DFT results

Compound, Space group, Case, Functional, Remark, Result
isolated neutral Na–K atom pair, -, "lowest electronic state found, head-on collision, by centre-of-mass energy", scalar-relativistic CCSD(T), not checked against measurements, distance of closest approach (at 1000 eV) 0.4014 Å; distance of closest approach (at 3000 eV) 0.2428 Å
clean Ru(0001) surface, -, "tetrakis(dimethylamido)hafnium adsorbed on a full inhibitor layer of butylphosphonic acid (bound by BuPO3H2 → PC4H10O3* + ½ H2; 5.7 per nm²), less one molecule per cell,, 1.57 nm² cell", r2SCAN+rVV10, not checked against measurements; the reference layer relaxed to a lower form, molecular adsorption energy (negative if bound) -0.64 eV
"bare Si(100), with buckled dimers (p(2×2))", -, "C atom (bonded to O and 2 C, and to Si of the surface) of intact adsorbed acetylacetone (enol), coverage 0.85 per nm²", PBEsol ΔSCF on r2SCAN+rVV10 geometries, "at best metastable, as a reacted form is lower", "core-level C 1s binding energy (from the vacuum level of the adsorbate-free surface, calibrated to one measured line) 290.70 eV"
clean Rh(111) surface, -, "Mo atom (in ClMoO2; bonded to 2 O and Cl, and to Rh of the surface) of the adsorbed product of the step MoO2Cl2 → MoO2Cl* + Cl*, coverage 1.01 per nm²", PBEsol ΔSCF on r2SCAN+rVV10 geometries, not checked against measurements; the product may have lower forms; less sure for a transition metal in a compound, "core-level Mo 3d5/2 binding-energy shift (relative to Mo bonded to 2 O and 2 Cl in gaseous MoO2Cl2, after adding the adsorbate-free surface's work function) -4.47 eV"
CpH adsorbed on Si-terminated ZrSi2(021) (axes c < a < b), -, -, rev-vdW-DF2, this method missed its lab check on binding energies, harmonic free energy of adsorption at 10 Pa (200 °C) -0.11 eV; harmonic free energy of adsorption at 10 Pa (300 °C) 0.17 eV; harmonic free energy of adsorption at 10 Pa (400 °C) 0.45 eV
gas-phase DEA pathway of FeI(CO)₄ with FeI(CO)₃⁻ as the ionic fragment and CO as the neutral fragment, -, -, B2GP-PLYP-D3(BJ)//ωB97X-D3(BJ), not checked against measurements; the double hybrid and the other functionals disagree; a ground state's spin is unsure; spin-contaminated, thermochemical threshold energy at 0 K -0.70 eV
reaction 2 MoO2Br2(g) + SiH(CH3)3(g) → Mo(s) + MoOBr2(g) + SiBr2(g) + 3 CO(g) + 5 H2(g), -, -, RPBE//rev-vdW-DF2, "this method missed its lab check, putting depositions too far uphill", electronic reaction energy 9.21 eV; reaction free energy with each gas at 1 bar (200 °C) 3.66 eV; reaction free energy with each gas at 1 bar (300 °C) 2.72 eV; reaction free energy with each gas at 1 bar (400 °C) 1.76 eV
"SiH₃(NiPr₂) on unpassivated, bare Ir(111)", -, "coverage 0.98 per nm², intact", vdW-DF2, "the same calculation in r2SCAN+rVV10 missed its lab check; at best metastable, as a reacted form is lower in r2SCAN+rVV10", adsorption energy (negative if bound) -0.62 eV
gaseous MoCp, -, name: (cyclopentadienyl)molybdenum, ωB97M-V//ωB97X-D3(BJ), -, Mo 4d share of the orbital emptied by vertical ionization 55 %; C 2p share of the orbital emptied by vertical ionization 38 %; share of the orbital emptied by vertical ionization that lies outside the free atoms' occupied shells 5 %; root-mean-square radius of the orbital emptied by vertical ionization 1.9 Å
step SiH₄* + Cl* → SiH₃* + HCl* on the Si-terminated (112) facet of the tetragonal phase of WSi₂, -, -, optB88-vdW//rev-vdW-DF2, not checked against measurements, reaction energy (each species adsorbed separately) 0.73 eV
a-Si₃N₄, -, "reaction Si-N + HCl → Si-Cl + H-N of one molecule with one Si-N bond, at one 1.77 Å bond picked for a low transition state, with the attacked Si bonded to 4 N, and the leaving N to 3 Si at angles of 108° and 123° to the bond, before the molecule comes", r2SCAN+rVV10, a learned potential made the glass, Bader charge of the attacked Si 3.10 e; Bader charge of the leaving N -2.28 e
a free-standing (100) film of 6 cation layers cut from monoclinic (P21/c) ZrO2, -, with 1 × (3 O replaced by 2 N) on each face per 28 Å² cell, r2SCAN on r2SCAN+rVV10 geometries, not checked against measurements, "surface energy (mean of both faces, relative to the crystal and free NH3 and H2O at 0 K) 4.61 J/m2; energy relative to the bulk monoclinic (P21/c) phase and free NH3 and H2O at 0 K 1326.6 meV per cation; energy change from the bare film (per 3 O replaced by 2 N, taking up NH3 and giving off H2O, negative if favorable) 4.968 eV; magnitude of the difference between its faces' vacuum levels 0.00 eV"
Ga-Zn-O in the amorphous phase (Ga:Zn at. ratio 2:1), -, O atom (of those within 4 Å) whose 1s level changes most at an O vacancy holding one H (charge -1; with two electrons trapped on metals), LAK ΔSCF on r2SCAN geometries, not checked against measurements; a learned potential made the glass; some sites include a lasting rearrangement of the glass; most sites are probably less stable than at charge +1, scatter (1σ) of the core-level O 1s binding-energy shift (over 6 sites) 0.57 eV
an isolated pair of neutral As and Sb atoms, -, "lowest electronic state found, relative to the separate atoms", scalar-relativistic ωB97M-V, not checked against measurements, interaction energy (0.3 Å apart) 10075.7 eV; interaction energy (0.35 Å apart) 6813.6 eV; interaction energy (0.4 Å apart) 4817.8 eV; interaction energy (0.45 Å apart) 3393.8 eV; interaction energy (0.5 Å apart) 2439.4 eV; interaction energy (0.6 Å apart) 1368.8 eV
Y₃GaC, Pm3̄m, r2SCAN structure, LAK, "its Fermi surface is small, so slight doping could change this greatly", product ρλ of resistivity and mean free path (constant mean free path) 239 ×10⁻¹⁶ Ω m²
CoAl, Pm-3m, "free-standing 1.2 nm thick (110) film, 6 atomic layers, with 8.9 Cl atoms/nm² adsorbed in an ordered layer on the top face", RPBE on rescaled PBEsol geometries, -, density of states at the Fermi level (per atom of the conductor) 0.471 states/(eV atom)
O-deficient orthorhombic Pca2_1 Hf₀.₅Zr₀.₅O₂ with uncompensated vacancies on 1.56% of the O sites, -, "(001) film at +2% biaxial strain, one quasi-random Hf16Zr16O63 cell, single domain, axis 1 the long one and 3 along the polarization as counted from fluorite", DFT-PBEsol, not checked against measurements, elastic constant C11 272 GPa; elastic constant C22 354 GPa; elastic constant C33 324 GPa; elastic constant C23 105 GPa; elastic constant C13 77 GPa; elastic constant C12 88 GPa
one Mo atom on a substrate-free 1T-PtS₂ single layer with an isolated S vacancy in the upper atomic plane of S, -, -, HSE06+rVV10 on r2SCAN+rVV10 geometries, the same calculation in r2SCAN+rVV10 missed its lab check; a lower state that displaces an atom of the sheet isn't counted, "binding energy (at its deepest site, against the free atom, positive if bound) 3.99 eV; energy relative to an adatom on the pristine sheet (at its deepest site) -2.51 eV"
interstitial hydrogen in amorphous indium gallium zinc oxide (In:Ga:Zn = 1:1:4), -, "156-atom sample no. 2, Fermi level at the conduction band minimum, against ½H2", DFT-r2SCAN, a learned potential made the glass; not checked against measurements, "formation energy at the most stable site (charge +1) -1.34 eV; formation energy at the most stable site (charge -1, counting only the hydride at -1) 0.92 eV"
outward diffusion of F at the Al-terminated γ-TiAl(110) surface, -, "indices of the four-atom cell, 1.5 F atoms/nm², from its most stable site 2.15 to 5 Å deep to that up to 2.15 Å deep", r2SCAN+rVV10 + harmonic transition-state theory on rescaled rev-vdW-DF2 geometries and vibrations, not checked against measurements; the slab may have a lower magnetic state, log10 of the rate constant in s⁻¹ (200 °C) 8.6; log10 of the rate constant in s⁻¹ (300 °C) 9.3; log10 of the rate constant in s⁻¹ (400 °C) 9.8
the aqueous cleavage of the Sn-O bond of Sn(OH)3-OSi(OH)3 (a cluster model of a silicate of Sn) by H3PO4, -, "3 further explicit waters, etchant at 1 mol/L, a path on which the metal first binds the new group", LC-ωPBE-D3(BJ)/SMD//B3LYP-D4, "this method missed its lab check; the vibrations don't confirm a saddle; the metal has fewer neighbors than in many solids, so may react far more easily than its film; the metal may hold too few waters; ωB97M-V's barriers on metals are below measured ones; forms with a further bridge, which can be much lower, were left out", "Gibbs energy barrier at 25 °C (largest rise from the reactants or any minimum reached first) 53.4 kJ/mol; log10 of the Eyring rate per bond in s⁻¹ (25 °C, 1 mol/L of etchant) 3.4"
the gas-phase dissociative ionization e⁻ + Co(SiH3)(CO)2 → Co(CO)2⁺ + SiH3 + 2 e⁻, -, -, PBE0-D3(BJ)//ωB97X-D3(BJ), not checked against measurements; a ground state's spin is unsure, thermochemical threshold energy at 0 K 8.78 eV
gas-phase proton-transfer reaction GeCl₄ + HI → GeCl₃I + HCl, -, -, PW6B95-D3(BJ)//ωB97X-D3(BJ), the same calculation in ωB97M-V missed its lab check on activation energies, "activation enthalpy at 298 K (from separated reactants, singlet path) 129.0 kJ/mol"
interstitial H atom in the vicinity of the a-ZrO₂/a-Al₂O₃ interface, -, "5.8 Å into the amorphous ZrO2 from interface 2, bonded to 1 O at charge +1, bonded to 2 Zr at charge -1", DFT-HSE06, one site in one model, "net spin moment (charge state +1) 0.00 μB; length of the H atom's shortest bond, to O (charge state +1) 0.977 Å; intrinsic atomic orbital (IAO) charge of the H atom (charge state +1) 0.38 e"